monoclinic HfO2 (space group P21/c), W on Hf's site next to interstitial H, charge +1, spin 1, about C1 symmetry, nucleus: Hf with 7 O at 2.03 to 2.27 Å, 3.45 Å from the atom with the most spin | r2SCAN on HSE06 geometries | net spin within the atom's Voronoi cell 0.004 electrons
ordered Hf<sub>0.5</sub>Zr<sub>0.5</sub>O<sub>2</sub> (space group Pc, #7), La<sub>Hf</sub>–Ta<sub>Hf</sub> complex, polar orthorhombic phase, Hf and Zr in alternate (001) planes, charge +1, spin 1/2, about C1 symmetry, nucleus: Hf with 7 O at 2.03 to 2.26 Å, 2.1 Å from the atom with the most spin | PBEsol on HSE06 geometries (remark: a lower, rearranged state exists) | net spin within the atom's Voronoi cell -0.008 electrons
4H-SiC (space group P63mc), Sc on Si's site next to vanadium (V, which isn't a vacancy) on Si's site, 4H polytype, charge +1, spin 1/2, on the quasi-cubic site of Si and the quasi-cubic site of Si, about C1 symmetry, nucleus: V with 4 C at 1.83 to 1.93 Å, part of the defect, 5.13 Å from the atom with the most spin | HSE06 | net spin within the atom's Voronoi cell -0.005 electrons | N<sub>d</sub>↑ − N<sub>d</sub>↓ in the atom's PAW sphere -0.005 electrons
HfSiO4 (space group I41/amd), Fe on Hf's site, charge 0, spin 3, about C1 symmetry, nucleus: Fe with 6 O at 1.99 to 2.14 Å, part of the defect and with the most spin | HSE06 (remark: the ground state is unsure) | net spin within the atom's Voronoi cell 4.360 electrons | PAW-sphere s spin population of the atom 0.013 electrons | local p-channel spin population (PAW-sphere projection) 0.015 electrons | N<sub>d</sub>↑ − N<sub>d</sub>↓ in the atom's PAW sphere 4.286 electrons